Simulation summary

amorphous Al₂O₃ with 7.2 F atoms/nm², surface Al atom (bonded to 4 O and F, and to N of the adsorbate; 1.7 Å below the adsorbate-free surface's top heavy atom) beside intact adsorbed aniline, coverage 0.90 × 10¹⁴ cm⁻² / r2SCAN on r2SCAN+rVV10 geometries (remark: one small patch, and a learned potential made the glass; the surface is metastable, as it has a lower form; a bond of the surface opens) / Bader effective charge of aluminum in the ground state 2.51 e / final-state Bader charge of Al, including the core-hole charge 2.94 e
amorphous Si₃N₄ surface with 4.3 NH₂ nm⁻² and 4.3 NH nm⁻², reaction MeSH → SMe* + H* (by S-H scission, opening one of the surface's Si-N bonds; MeSH = methanethiol), cell footprint 1.16 nm², gas pressure set to 10 Pa / transition-state theory on r2SCAN+rVV10 (remark: this method missed its lab check on sticking probabilities; its edge-sharing tetrahedra may be unusually reactive; one patch of a glass that a learned potential made; the slab has a lower form; with estimated vibrations) / Arrhenius activation energy referenced to the adsorbed state at 250 °C 0.65 eV / lg(A/s⁻¹) for the forward reaction of the adsorbed reactant, T = 250 °C 13.1 / log10 k_fwd (k_fwd in s⁻¹, adsorbed reactant) at 250 °C 6.9 / log10(k_−1/s⁻¹) for the reverse step at 250 °C 7.8 / base-10 logarithm of the per-site forward rate in s⁻¹ at 250 °C, assuming no reverse reaction 0.3
iridium oxide (P4₂/mnm, no. 136), hydrogen trapped by the iridium vacancy, H adjacent to 1 O, relative to the defect-free crystal and gas-phase H₂, pure Ir as reservoir for the removed Ir / RPBE on rescaled r2SCAN geometries (remark: not checked against measurements) / solution energy without ZPE correction 0.97 eV / heat of solution with the ZPE correction calculated in r2SCAN 1.13 eV
electron ionization of gaseous MgBr(NH₂) with neutral loss of MgBr to leave NH₂⁺ and 2 free electrons / B2GP-PLYP-D3(BJ)//ωB97X-D3(BJ) (remark: not checked against measurements) / 0 K thermochemical threshold energy 14.54 eV
clean C54-TiSi₂(001) surface, reaction MoO2Cl2 → MoO2Cl* + Cl* at a full inhibitor layer of butanethiol (bound by BuSH → C4H9S* + H*; 5.1 per nm²), less one molecule per cell,, 1.57 nm² supercell / r2SCAN+rVV10 (remark: not checked against measurements; other bonds change too; the slab has a lower form) / adsorbed-product state energy with respect to the isolated reactants -2.47 eV
gaseous IrO2I2, name: diiododioxoiridium / PBE0-D3(BJ)//ωB97X-D3(BJ) (remark: not checked against measurements; probably a little low, as the bonds to iodine come out too short) / EA_v 2.97 eV / anion vertical electron detachment energy (VEDE) 4.41 eV
surface reaction Hf(NH₂)Cl₃_ads → Hf(NH)Cl₃_ads + H_ads on HfN(100), Hf/N termination / harmonic transition-state theory on rev-vdW-DF2 (remark: this method missed its lab check on barriers; the program warned about an electronic state) / log10 of the forward rate coefficient in s⁻¹ at 200 °C -0.1 / log10 of the forward rate coefficient in s⁻¹ at 300 °C 2.2 / log10 of the forward rate coefficient in s⁻¹ at 400 °C 3.8 / log10(k_rev/s⁻¹) at 300 °C, per site at unit coverages -1.5
one Sb atom filling a single Sc vacancy 0.2 Å beneath the Al/Sc-terminated (111) facet of Al₃Sc, antimony relaxes away from the ideal site / r2SCAN+rVV10 on rescaled rev-vdW-DF2 geometries (remark: the same calculation in rev-vdW-DF2 missed its lab check on pure metals) / substitution energy E_sub with SbH₃ gas minus 3/2 H₂ as the Sb reservoir and solid Sc as the Sc reservoir 0.25 eV / segregation energy relative to the equivalent site 4.9 Å below the surface (negative if this site is favored) -2.51 eV
H-covered Si(100)-p(2×1) with all dimers doubly occupied (one H per dimer Si), F atom (in C2HF3O2; bonded to C; one of 3 alike) of reacted CF3COOH (inserted into a surface Si-Si bond), coverage 0.85 × 10¹⁴ cm⁻² / r2SCAN on r2SCAN+rVV10 geometries (remark: other products may be lower) / Bader effective charge of fluorine in the ground state -0.66 e / final-state Bader charge of F, including the core-hole charge 0.07 e / adsorbate's uptake of Bader electrons in response to core ionisation (overstates the charge transfer) 0.20 / CLS_max − CLS_min for F 1s over like atoms (initial state) 0.06 eV
bixbyite yttrium oxide, O-site As / DD-RSH-CAM / r_min(As–O), charge state q = +5 1.73 Å / distance of the As atom from the lattice site, charge +5 2.24 Å / r_min(As–O), charge state q = +3 1.80 Å / distance of the As atom from the lattice site, charge +3 2.22 Å / r_min(As–O), charge state q = +1 1.87 Å / distance of the As atom from the lattice site, charge +1 1.41 Å
thermal ALD of CoSi on Co/Si-terminated CoSi(100) using Co(CH₂CHCH₂)(CO)₃ and then Si₃H₈, doses: 10 Pa for 2 s then 100 Pa for 10 s, with 5 s purges / a mean-field microkinetic model on rev-vdW-DF2 (worse than guessing on published processes) (remark: this model missed its lab check; growth from the precursor alone may be false; the model has no sink for the precursor's carbon, so any that stays limits growth; no growth of CoSi, with solid C favoured; that may be false, as this functional puts deposition too far uphill) / net GPC (Co, 200 °C) 0.12 atoms/nm² / net GPC (Si, 200 °C) 0.23 atoms/nm²
3C-silicon carbide, vacant Si site, 3C polytype, charge +1, spin 1/2, about C2v symmetry, nucleus: C with 3 Si at 1.86 to 1.87 Å, 3.44 Å from the atom with the most spin, mean of 2 alike / DD-PBE0 on HSE06 geometries (remark: a lower, rearranged state exists; the state is in doubt; may be spin-contaminated) / ¹³C Fermi contact term a -32.3 MHz / dipolar part of the ¹³C hyperfine interaction, (A∥ − A_iso)/2 -26.7 MHz / Voronoi spin population of the atom -0.307 electrons
gaseous Ta(OMe)2⁻, triplet, anion of: dimethoxotantalum / B2GP-PLYP-D3(BJ)//ωB97X-D3(BJ) (remark: the singlet is spin-contaminated, so the true gap is probably about twice this; a ground state's spin is unsure; spin-contaminated) / electronic energy of the singlet state with respect to the triplet state 0.18 eV
tetragonal (P42/nmc) ZrO₂:La with La at a cation-site fraction of 12.5% and compensating V_O at an O-site fraction of 3.12%, fully relaxed, single Zr₂₈La₄O₆₂ SQS / HSE06 (remark: not checked against measurements; the tetragonal cell is distorted, and is tetragonal only on average) / shortest pseudocubic lattice parameter 5.154 Å / middle pseudocubic lattice parameter 5.158 Å / largest pseudocubic lattice parameter 5.221 Å
gas-phase reaction Se(OEt)2 + H2O → Se(OH)(OEt) + EtOH / PBE0-D3(BJ) / imaginary frequency of the transition state (absolute value) 148 cm⁻¹ / dTS(O-H), breaking bond 1.576 Å / dTS(Se-O), breaking bond 2.136 Å / forming O-H bond length in the transition state 1.005 Å / forming Se-O bond length in the transition state 2.020 Å
the gas-phase reaction GaHCl2 → GaCl2 + H / a collision-limit estimate on PBE0-D3(BJ) (remark: not checked against measurements) / log₁₀ of the upper-bound high-pressure-limit rate coefficient in s⁻¹ at 200 °C -17.6 / log₁₀ of the upper-bound high-pressure-limit rate coefficient in s⁻¹ at 300 °C -11.6 / log₁₀ of the upper-bound high-pressure-limit rate coefficient in s⁻¹ at 400 °C -7.4
amorphous InGaZnO4 of low density (5.53 g/cm³), In atom (bonded to 5 O at 2.00 to 2.15 Å), defect-free, quenched sample 6 / HSE06 on r2SCAN geometries (remark: such values missed their lab check, which had only other elements; a learned potential made the glass) / ¹¹⁵In C_Q 182 MHz
α-calcium fluoride, Ca-site Si / HSE06 (remark: a charge may not be stable; the host's gap may be too narrow) / transition level ε(4−/3−) measured from the VBM 9.31 eV / transition level ε(4−/3−) measured down from the CBM 0.13 eV
the reaction Ti(N(CH3)2)2Cl* → Ti(N(CH3)2)2* + Cl* on N/Ti-terminated TiN(100) / RPBE//rev-vdW-DF2 (remark: this method puts whole depositions too far uphill) / ΔE_rxn (species adsorbed separately) 0.49 eV
hexagonal gallium nitride, pair made of Ga-site Fe and a vacant Ga site, charge -2, spin 3, about C1 symmetry, nucleus: Ga with 4 N at 1.92 to 1.96 Å, 4.5 Å from the atom with the most spin / HSE06 (remark: the isotropic part lacks core polarization) / ⁶⁹Ga principal hyperfine coupling constant (smallest in magnitude) -16.8 MHz / ⁶⁹Ga principal hyperfine coupling constant (second largest in magnitude) -17.1 MHz / ⁶⁹Ga A-tensor eigenvalue of largest magnitude -17.4 MHz
amorphous InGaZnO_x (In/Ga/Zn molar ratio 3/1/1), 98 O atoms, pristine structure from quench run 2 / HSE06 on r2SCAN geometries (remark: such values missed their lab check; a learned potential made the glass) / average magnitude of the ¹⁷O quadrupole coupling constant C_Q over all O atoms 3.22 MHz / average absolute nuclear quadrupole coupling constant (C_Q) of ¹⁷O for the 32 sites with 3-fold metal coordination 4.63 MHz / average absolute nuclear quadrupole coupling constant (C_Q) of ¹⁷O for the 66 sites with 4-fold metal coordination 2.53 MHz
bare Ru(0001), methoxo(methyl)bis(methylcyclopentadienyl)hafnium adsorbed on a full inhibitor layer of trimethoxy(propyl)silane (bound by Si(nPr)(OMe)3 → SiC6H15O3* + ½ H2; 1.9 per nm²), less one molecule per cell,, 1.57 nm² cell / r2SCAN+rVV10 / d(C_ads–Ru_surf), shortest 2.25 Å / z(Hf, precursor) − z(top heavy atom, undisturbed layer) -0.8 Å / net molecular charge in the adsorbed state (Bader partitioning) -0.22 e
HCN adsorbed on the Ni (111) facet / optB88-vdW//rev-vdW-DF2 (remark: the same calculation in rev-vdW-DF2 missed its lab check on binding energies) / harmonic ΔG_ads at 200 °C, 10 Pa -0.33 eV / harmonic ΔG_ads at 300 °C, 10 Pa -0.07 eV / harmonic ΔG_ads at 400 °C, 10 Pa 0.18 eV
clean (001) facet of m-WO₃, etch step COF2(g) → COF (on 1 O) + F (on 1 W) (COF2 breaking its C-F bond), 1.08 nm² surface cell / transition-state theory on ωB97M-V//r2SCAN+rVV10 (remark: not checked against measurements; a higher saddle may lie on the way) / log10 of the rate of passing over the activation barrier in s⁻¹ per available site, gas reactant at 1 Torr, 250 °C -5.6 / log10 of the rate of passing over the activation barrier in s⁻¹ per available site, gas reactant at 1 Torr, 600 °C -3.0 / log10 of the first-order rate constant in s⁻¹ for reaction of the adsorbed reactant at 25 °C -10.5 / log10 of the first-order rate constant in s⁻¹ for reaction of the adsorbed reactant at 250 °C -0.9 / log10 of the first-order rate constant in s⁻¹ for reaction of the adsorbed reactant at 600 °C 4.3